First-principles data

W3Si4 (1 0 0) surface (I4/mmm), film 4.8 angstroms in thickness
functional: r2SCAN meta-GGA
average nearest-neighbor distance: 2.516 Å
extent of the slab's atomic coordinates along the surface normal: 3.380 Å
minimum atomic pair distance r_min: 2.404 Å

CaLa2Ni2 (Cmmm), (100) surface, 8.3 Å film
functional: DFT-LDA
remark: doubtful: it includes the strain energy of another functional's geometry
surface formation energy: 0.85 J/m2

Ca5Ag (C2/m), neutral V_Ag defect, supercell size: 36 atoms
functional: optB88-vdW
DOS near E_F (about ±0.4 eV): 1.089 states/eV per atom

Cr2Pt6B (1 1 1) surface (Fm-3m), film 9.2 angstroms in thickness
functional: DFT (PBEsol)
surface formation energy: 1.86 J/m2

PrRh2Si2 (I4/mmm), (100) surface, 4.0 Å film
functional: PBEsol+U
remark: doubtful: it includes the strain energy of another functional's geometry
surface formation energy: 1.97 J/m2

AuAgS4 (P2/c), P_S defect (site 1 of 2), 1 in every 16 substituted
functional: MACE-MPA-0 (machine-learned potential)
ΔE_sub: 0.12 eV

ordered ZnTe0.5Se0.5 (Pmc21)
functional: WC
hole effective mass (harmonic mean over directions): 0.231 m_e

NpIrSn (P-62m)
functional: TM
DOS near E_F (about ±0.4 eV): 1.113 states/eV per atom
near-E_F spin polarization: 70.43 %
maximum site-projected spin moment: 3.328 μ_B